DFT results

HSE06 ΔSCF on r2SCAN+rVV10 geometries gives a surface Hf atom (bonded to 5 O, and to O and Cl of the adsorbate; 3.0 Å below the adsorbate-free surface's top heavy atom) beside reacted SOCl2 (split into ClO2S (with O from the slab, on Hf) and Cl (on Hf)) on OH-terminated amorphous HfO2 (6.7 OH nm⁻²) (coverage 0.84 × 10¹⁴ cm⁻²) (remark: its lab check passed, but had no case like this; one small patch, and a learned potential made the glass; its calibration, in a metal, may not carry over; other products may be lower; less sure for a transition metal in a compound) a BE(Hf 4f7/2) relative to E_vac of the surface prior to adsorption (single-line experimental calibration) of 21.10 eV.